DFT results

ordered Mo$_{0.75}$W$_{0.25}$S$_{2}$ (Imm2, #44)
functional: rVV10
formation energy per atom: -0.95 eV/atom

Al2S2Se (C2/m)
functional: r²SCAN+D3(BJ)
formation energy per atom: -1.17 eV/atom

Na2PbI4 (Cmmm)
functional: r2SCAN meta-GGA
formation energy per atom: -1.31 eV/atom

Ag$_{2}$Cu$_{4}$AsPS$_{8}$ (Pm, #6)
functional: HSE06 hybrid DFT
formation energy per atom: -0.31 eV/atom

Y$_{3}$Sn$_{4}$ (Cmcm, #63)
functional: DFT-LDA
remark: doubtful: it includes the strain energy of another functional's geometry
formation energy per atom: -0.76 eV/atom

SnSe (I4/mmm, #139)
functional: HSE06 hybrid DFT
remark: doubtful: it includes the strain energy of another functional's geometry
formation energy per atom: -0.38 eV/atom
expt.: SnSe (Pnma): formation enthalpy -21.7 kcal/mol (298 K, hot-zone calorimetry)

Nb$_{3}$Ru$_{4}$Cu (I4/mmm, #139)
functional: r2SCAN meta-GGA
formation energy per atom: -0.28 eV/atom

ScNb$_{2}$B$_{4}$ (Immm, #71)
functional: r2SCAN meta-GGA
formation energy per atom: -0.88 eV/atom

Hg$_{2}$Zn$_{2}$S$_{3}$Te (P3m1, #156)
functional: MACE-MPA-0 (machine-learned potential)
formation energy per atom: -0.36 eV/atom

BaGe$_{7}$As$_{12}$ (R-3, #148)
functional: SCAN+rVV10
remark: doubtful: it includes the strain energy of another functional's geometry
formation energy per atom: -0.19 eV/atom

CuO$_{2}$ (R-3m, #166)
functional: MACE-MPA-0 (machine-learned potential)
remark: doubtful: it includes the strain energy of another functional's geometry
formation energy per atom: -0.21 eV/atom

Cu$_{2}$GaBSe$_{2}$S$_{2}$ (Ama2, #40)
functional: PET-MAD-S 1.6 (machine-learned potential)
formation energy per atom: -0.44 eV/atom

Sc4Te3Se (C2/m)
functional: PET-MAD-S 1.6 (machine-learned potential)
formation energy per atom: -1.44 eV/atom

NiC2N2SeS (Cm)
functional: DFT-LDA
formation energy per atom: 0.25 eV/atom

ordered Hg$_{0.5}$Zn$_{0.5}$Se (I-42d, #122)
functional: DFT-LDA
remark: doubtful: it includes the strain energy of another functional's geometry
formation energy per atom: -0.41 eV/atom

NbMo2S5Se (Cm)
functional: N12
remark: doubtful: it includes the strain energy of another functional's geometry
formation energy per atom: -0.90 eV/atom